| Formula | Symmetry | System | Functional | IP [eV] | experiment |
|---|---|---|---|---|---|
| SnGe$_5$ | #11 | (001) slab, 10.1 Å film, hydrogen-capped | DFT-r2SCAN | 4.52 | - |
| KLiPdCl$_6$ | #149 | (11$\bar{2}$0) slab, 9.4 Å film | DFT-PBEsol | 7.15 | - |
| Li$_2$RaGeSe$_4$ | #121 | (100) slab, 7.0 Å film | DFT-PBEsol | 5.82 | - |
| ordered Mg$_{0.25}$Zn$_{0.75}$O | #11 | (010) slab, 6.0 Å film | EV93 | 4.38 | - |
| MgHg$_2$S$_3$ | #44 | (010) slab, 6.1 Å film | revTPSS | 5.97 | - |
| Y$_2$ScGaN$_4$ | #12 | (010) slab, 8.1 Å film | HISS+SOC | 4.15 | - |
| Cs$_2$MoOF$_5$ | #107 | (100) slab, 12.9 Å film | DFT-r2SCAN | 4.83 | - |
| NaAgF$_2$ | #12 | (100) slab, 5.4 Å film | DFT-r2SCAN | 5.98 | - |
| lithium chloride | #194 | (11$\bar{2}$0) slab, 10.6 Å film | SCAN | 8.25 | - |
| tellurobismuthite (bismuth(III) telluride) | - | 2D sheet, 1 layer | DFT-HSE06 | 5.77 | Bi2Te3 (R-3m): ionisation energy = 5.3 eV (photoemission threshold) |
| antifluorite lithium sulphide | #225 | (110) slab, 22.1 Å film | DFT-PBEsol | 5.40 | - |
| CaCuAs | #187 | (11$\bar{2}$0) slab, 8.1 Å film | r2SCAN+rVV10 | 3.63 | - |